Calculated properties

one Ni adatom at the triangular-microfaceted B step of the Hf(0001) surface | PBEsol | distance to the nearest Hf atom (at the step's foot) 2.38 Å | magnitude of its Hirshfeld spin moment (at the step's foot) 0.00 μB